Simulation summary

rev-vdW-DF2 run on CH2CHCHCH2* → CH2CHCCH2* + H* on Rh(211) already carrying 5.6 × 10¹⁴ O adatoms/cm², slab area 1.07 × 10⁻¹⁴ cm² per cell (remark: not checked against measurements; the layer rearranges into a higher form than its reference, and a lower one may exist; the search may have missed a lower arrangement of the layer) finished: ΔE of reaction with adsorbates at infinite separation = 0.53 eV
rev-vdW-DF2 run on the reaction AlCpI2* → AlI2* + (Cp)* on Al-terminated NiAl(100) finished: Al-C separation at the saddle point for the dissociating bond = 2.94 Å, absolute value of the transition-state imaginary frequency, frozen slab = 58 cm⁻¹, net adsorbate charge at the transition state from Bader analysis = -2.72 e, zero-point energy contribution to the forward activation barrier = 0.01 eV
r²SCAN+rVV10 run on a-InGaZnO4 surface at a coverage of 6.9 OH/nm², loss peak (mostly the antisymmetric C-H stretch of CH3 bonded to C) in the infrared difference spectrum (after less before, reacting groups only, field normal to the surface, 20 cm-1 line width) of the step O-SiH2(NHtBu)* + H2O → O-SiH2(OH)* + tBuNH2 (earlier: SiH2(NHtBu)2 binds at O-H and loses NHtBu as tBuNH2), computational cell 1.2 nm² in area (remark: such values missed their lab check in r2SCAN+rVV10; one small patch, and a learned potential made the glass; the product may have lower forms) finished: wave number (harmonic) = 3064 cm⁻¹
DD-r²SCAN run on tetragonal STO in I4/mcm, Tc-for-Ti substitution (Tc_Ti), overall spin moment 1 μB when the defect charge is +2, 2 μB when it is +1 (remark: depends on the cell's size; may include a distortion of the host itself) finished: configuration-coordinate difference ΔQ between the q = +2 and q = +1 equilibrium geometries = 2.30 amu^½ Å, maximum ionic displacement between the +2 and +1 charge states = 0.12 Å
r²SCAN molecular dynamics run on Si(111) carrying a monolayer of OH, one on every top Si, one impact of a neutral 50 eV Ar atom, incident at 0° to the surface normal, trajectory 1.68 Å from O (height 1.7 Å above the top) and 1.72 Å from a top-level Si, 0 K slab, snapshot at peak projectile force (remark: one trajectory, not a mean) finished: force felt by the impacting particle = 49.0 eV/Å, d(projectile–nearest Si) = 1.47 Å, E_kin of the projectile = 13.06 eV
r²SCAN run on amorphous InZnO_x (In/Zn = 1/5), O atom (bonded to 1 In and 3 Zn; 4.00 Å from the defect) at interstitial H (charge +1; as a hydroxyl; nearest metals Zn at 2.2 Å, Zn at 2.3 Å, Zn at 2.5 Å, Zn at 2.8 Å and Zn at 2.9 Å) (remark: not checked against measurements; a learned potential made the glass; without the cell's charged background, about 0.2 eV higher per unit of positive charge; with the core hole its sign may differ) finished: O 1s binding energy shift in the initial-state approximation, relative to the O mean in the pristine film = 0.00 eV, initial-state contribution to the O 1s binding energy shift, referenced to the same atom with no defect present = 0.10 eV
r²SCAN run on hexagonal lanthana, Ge-for-La substitution (Ge_La), N↑ − N↓ equivalent to 1 μB at q = 0 and 0 μB at q = -1, higher-lying local minimum at q = 0 (remark: one charge is never the lowest (negative U); this method missed its lab check) finished: (0/1-) level relative to the valence band maximum = 1.72 eV, (0/1-) level's depth below the conduction band minimum = 2.51 eV
rev-vdW-DF2 run on reaction IrO(MeCp)* → Ir(MeCp)* + O* on Ir(100) (remark: this method missed its lab check; an adsorbate's ring lies on the surface, and has nearly left its metal) finished: reaction barrier measured from the adsorbed reactant = 0.62 eV
r²SCAN+rVV10 run on shorted MIM capacitor with a wurtzite Al0.67Sc0.33N(0001) dielectric and Pt(111) electrodes, 8 cation planes thick, ordered alloy with zigzag chains of the rarer cation, fcc Pt strained to fit the film, abrupt single-domain model, polarized from bottom to top, with one added N atom in the layer of cation plane 4 from the bottom, one per 55 Å², neutral cell, planes counted from the interface that the polarization points away from (remark: not checked against measurements) finished: shift of the local bands in cation layer 7 caused by the defect, measured from the Fermi energy = 0.12 eV, shift of the local bands in cation layer 8 caused by the defect, measured from the Fermi energy = 0.05 eV
r²SCAN ΔSCF on HSE06 geometries run on all-amorphous Al2O3-on-InGaZnO4 stack, O atom (bonded to 3 Al at 1.80 to 1.90 Å; 2.8 Å from the defect's centre; 1.0 Å into the amorphous Al2O3 from the interface) at an O vacancy with added F (charge +1; 0.9 Å into the amorphous Al2O3 from the interface) in a stack (remark: atoms' shifts narrowly missed their lab check; one small model of the interface; includes a wider rearrangement of the stack; atoms move off their sites) finished: ΔE_B(O 1s) relative to the same atom in the defect-free system = 1.65 eV
harmonic transition-state theory on r²SCAN+rVV10//rev-vdW-DF2 run on reaction TiCl4* → TiCl3* + Cl* on Al-terminated γ-TiAl(110) precovered with 8.8 Cl per nm², slab area 1.37 × 10⁻¹⁴ cm² per cell (remark: the same calculation in rev-vdW-DF2 missed its lab check on clean surfaces' barriers; the surface itself rearranges; the energy of spin polarization is rev-vdW-DF2's; the layer has a lower arrangement that the search missed; the layer rearranges into a higher form than its reference, and a lower one may exist; the search may have missed a lower arrangement of the layer; may include a further rebuilding of the surface; the layer is metastable; only an estimate, as no saddle converged; the slab's lower magnetic state isn't used; may be too fast, as any rise to the separated fragments isn't counted) finished: decadic logarithm of the forward rate coefficient in s⁻¹ at 200 °C = -16.5, decadic logarithm of the forward rate coefficient in s⁻¹ at 300 °C = -11.7, decadic logarithm of the forward rate coefficient in s⁻¹ at 400 °C = -8.3
r²SCAN+rVV10 run on V_O near the interfaces of SiO2 on the two polar faces of 4H-SiC, 1.2 Å into the amorphous SiO2 from interface 2, the C face, (000-1), of 4H-SiC against SiO2, total charge 0, reaction: Si-Si + H2O → Si-OH + H-Si (remark: one path at one site in one model; the top is that of the reactants' approach, before the bond breaks; the bond breaks after this top; not checked against measurements) finished: forward reaction barrier = 0.04 eV, back-reaction barrier, E_b,rev = 2.33 eV
r²SCAN run on excess Ge atom in non-crystalline Hf41Si11N48, relaxation started from the biggest holes in the network, averaged over sites (remark: a learned potential made the glass) finished: q_Bader(Ge) at the lowest-barrier saddle point = -0.61 e, V_B(Ge) at the TS of the lowest-E_a hop = 23.4 Å^3, μ(Ge) at the saddle point, lowest-barrier hop = 0 μB, d_min(Ge–X), X = any atom, at the lowest-energy-barrier saddle point = 2.11 Å
G0W0@r²SCAN + r²SCAN relaxation energies run on InAl7N8 in Cm, Pt on In's site, an ordered alloy (remark: spin-orbit coupling matters here, and is left out; less sure for a partly filled d or f shell; an unsure finite-size correction; the host's gap may be too narrow; not converged with the cell's size; not checked against measurements) finished: (2-/3-) level relative to the valence band maximum = 4.38 eV
r²SCAN+rVV10 run on a shorted capacitor of polar (Pca21) Hf0.5Zr0.5O2 (001) between V(110) electrodes, 8 cation planes thick, ordered alloy, bcc V strained to fit the film, abrupt single-domain model, polarization counted from cubic fluorite, polarized from bottom to top, with one O moved from the film's outermost layer into the electrode at the top interface, one per 79 Å², neutral cell (remark: not checked against measurements) finished: relaxed vacancy–Zr nearest-neighbor distance = 2.54 Å, relaxed vacancy–V nearest-neighbor distance = 1.54 Å, relaxed vacancy–O nearest-neighbor distance = 2.32 Å, relaxed vacancy–Hf nearest-neighbor distance = 1.93 Å, distance from the moved O to the nearest V after relaxation = 1.91 Å
HSE06 ΔSCF on r²SCAN+rVV10 geometries run on Ge(100)-(2×1) with one OH and one H coadsorbed on each dimer in a non-alternating arrangement along the row, surface O atom (bonded to H, and to Hf of the adsorbate; donating an H bond to Cl; level with the adsorbate-free surface's top heavy atom) beside reacted HfCl4 (split into Cl3HHfO (with OH from the slab, on O) and Cl (on Ge)), at a coverage of 0.78/nm² (remark: its lab check passed, but had no case like this; other products may be lower) finished: O 1s binding energy (referenced to the vacuum level of the adsorbate-free surface, calibrated to one measured line) = 536.03 eV
r²SCAN+rVV10 run on amorphous HfO2 with 6.7 F per nm², ligand transfer F* + B(CH3)3 → CH3* + BF(CH3)2, which hands CH3 to a top Hf atom (originally bonded to 5 F and 1 O), 1.19 nm² cell (remark: not checked against measurements; one patch of a glass that a learned potential made; the surface is metastable, as it has a lower form) finished: adsorption energy E_ads prior to reaction, with negative values for exothermic adsorption = -0.70 eV, ΔE (separated reactants → separated products) = 0.70 eV, reaction energy before product desorption, relative to the separated reactants = 0.19 eV, desorption energy of the product molecule = 0.51 eV
HSE run on anatase titanium dioxide in I4_1/amd, Br hopping between interstitial positions, path: the lowest for long-range travel within one plane, charge -1 (remark: not checked against measurements) finished: minimum eigenvalue of ΔP_ij = P_ij(saddle) − ⟨P_ij(ground state)⟩, averaged over orientations, P being the elastic dipole tensor (positive for expansion) = -12.6 eV, intermediate principal component of the activation elastic dipole, saddle point minus orientation-averaged ground state (positive if it expands the crystal) = -5.4 eV, ΔP_max, largest principal elastic dipole of the transition state after subtracting the orientation-averaged ground-state dipole (positive for dilatation of the crystal) = 4.4 eV
ωB97M-V/SMD//B3LYP-D4 run on TS4 for the aqueous cleavage of the Ge-O bond in the Ge(OH)3-OGe(OH)3 cluster model of GeO2 by H3PO4, 1 further explicit water, etchant at 1 mol/L, associative path; at this point: Ge-O breaks finished: Wiberg bond index (WBI) for the Ge-O bond to the departing group = 0.13, intrinsic atomic orbital (IAO) charge on the Ge center = 1.78 e, IAO charge q(O) of the leaving atom = -0.82 e
TASK run on near-interface N vacancy with incorporated H in the Si3N4/Si(001) stack, within non-crystalline Si3N4, 2.1 Å from interface no. 1 (remark: one site in one model; one charge is only metastable; includes a wider rearrangement of the stack; its rebonding leaves an atom further out short of a bond; the defect moves or rebonds away from this site; its depth differs with its charge; the same calculation in HSE06 missed its lab check) finished: defect level (0/-2) above E_V of silicon = 1.94 eV, defect level (-1/-2) above E_V of silicon = 1.71 eV
ωB97M-V//ωB97X-D3(BJ) run on the gas-phase dissociative ionization e⁻ + GaCl2(iPr-amd) → GaCl2 + iPr-amd⁺ (rearranged) + 2 e⁻, iPr-amd: N,N'-diisopropylacetamidinato (remark: not checked against measurements) finished: thermochemical threshold at 0 K = 9.78 eV
r²SCAN molecular dynamics run on GaP (gallium phosphide) in F-43m, lattice P atom given an initial recoil energy, 14.3 eV PKA bonded to 4 Ga, 144-atom supercell, 0 K, recoil along [0.75 0.4 1], 54° from the direction to a bonded neighbor, impact parameter 1.3 Å relative to the P atom 3.6 Å ahead, single trajectory finished: PKA displacement magnitude Δr(t = 434.44 fs) = 2.34 Å, PKA displacement magnitude Δr(t = 653.79 fs) = 1.22 Å
r²SCAN+rVV10 run on pristine In0.5Ga0.5As(110), C atom (in CH3; bonded to 3 H, and to Ga of the surface) of reacted GaMe3 (split into C2H6Ga (on As) and CH3 (on Ga)), at a coverage of 0.69/nm² (remark: the alloy is an ordered stand-in; other products may be lower) finished: C-H bond distance = 1.09 Å, C–Ga bond length to the surface = 1.97 Å, perpendicular height above the outermost heavy atom of the adsorbate-free substrate = 1.4 Å
ωB97M-V/SMD//B3LYP-D4 run on Si-N bond-breaking reaction in wet etching of silicon nitride by aqueous HF plus H3O⁺ (cluster model Si(NH2)2(OH)-NH2), reactants plus 3 explicit H2O, preformed etchant complex conc. 1 M, associative mechanism, alt. to lowest path found (remark: this method missed its lab check; ωB97M-V's Si-N barriers are far below those from measured etch rates) finished: Δ‡G at 25 °C (greatest increase from the reactants or any preceding local minimum) = 39.2 kJ mol⁻¹
r²SCAN run on amorphous In-Zn oxide (In:Zn = 2:1), O atom (bonded to 3 In; 3.52 Å from the defect) at interstitial H (charge -1; as H on metal; nearest metals In at 1.7 Å, Zn at 1.8 Å, In at 2.1 Å, In at 3.3 Å and In at 3.4 Å) (remark: such values missed their lab check; a learned potential made the glass; usually not the lowest form at this charge) finished: ¹⁷O NMR quadrupolar coupling parameter C_Q = 4.42 MHz, electric field gradient asymmetry parameter = 0.25
binary-encounter-Bethe (BEB) theory on G0W0 levels//ωB97X-D3(BJ) run on gaseous BCl2(OPh), name: dichloro(phenoxy)borane (remark: not checked against measurements) finished: total EI cross section (70 eV) = 23.0 Å², total EI cross section (100 eV) = 22.4 Å², total EI cross section (200 eV) = 17.8 Å², total EI cross section (500 eV) = 10.4 Å², total EI cross section (1000 eV) = 6.30 Å²
r²SCAN+rVV10 run on single adatom of Bi at a step of type A (square microfacet) on Pt(111) (remark: this method missed its lab check on metal adatoms; the slab's magnetism may be an artefact) finished: step-foot adsorption energy, E_ads = E(slab+atom) − E(slab) − E(atom) = -5.207 eV
r²SCAN run on ZnO (zinc oxide), Si–Li defect pair (Si_Zn–Li_Zn), charge +1, Cs symmetry, local vibrational mode: the 6th highest of 8 found about its light atoms, in a phonon gap (remark: its lab check passed, but had no case like this; further local modes may be missing) finished: wave number within the harmonic approximation = 351 cm⁻¹, harmonic vibrational frequency with ¹⁸O substituted for ¹⁶O at an O site 1.95 Å from the defect Li atom = 344 cm⁻¹
G0W0@ωB97X-D3(BJ)//ωB97X-D3(BJ) run on gaseous Mg(NH2)(NHtBu), name: amido(tert-butylamido)magnesium (remark: not checked against measurements) finished: electron binding energy of occupied level 8, numbered downward from the highest with degenerate levels taken together = 13.7 eV, electron binding energy of occupied level 9, numbered downward from the highest with degenerate levels taken together = 14.1 eV, electron binding energy of occupied level 10, numbered downward from the highest with degenerate levels taken together = 15.1 eV, electron binding energy of occupied level 11, numbered downward from the highest with degenerate levels taken together = 15.2 eV, electron binding energy of occupied level 12, numbered downward from the highest with degenerate levels taken together = 15.9 eV, electron binding energy of occupied level 13, numbered downward from the highest with degenerate levels taken together = 18.0 eV
DD-PBE0 on HSE06 geometries run on θ-Al2O3 in C2/m, N on O's site next to a vacancy of Al, charge -2, spin 1, on the Al site with 4 O at a mean 1.77 Å and the O site with 3 Al at a mean 1.83 Å, about Cs symmetry, nucleus: Al with 4 O at 1.75 to 1.81 Å, 4.05 Å from the atom with the most spin finished: ²⁷Al quadrupolar coupling constant = 6.03 MHz, spin-up minus spin-down electron count in the atom's Voronoi cell = 0.005 electrons
HSE06 on r²SCAN geometries run on amorphous Ga-Zn oxide (Ga:Zn = 1:2), O atom (bonded to 3 Ga at 1.87 to 1.89 Å), defect-free, quenched sample 3 (remark: such values missed their lab check; a learned potential made the glass) finished: ¹⁷O NMR quadrupolar coupling parameter C_Q = 6.40 MHz
transition-state theory on HSE06//r²SCAN+rVV10 with r²SCAN+rVV10's prefactor run on single Co adatom on monolayer h-BN under 3% of biaxial tension (remark: the same calculation in r2SCAN+rVV10 missed its lab check on barriers; only a scale, as the barrier is under 3 kT) finished: hopping rate per path in the easiest direction at 25 °C = 1.2e+12 s⁻¹, hopping rate per path in the easiest direction at 100 °C = 1.5e+12 s⁻¹, hopping rate per path in the easiest direction at 250 °C = 1.9e+12 s⁻¹, hopping rate per path in the easiest direction at 400 °C = 2.2e+12 s⁻¹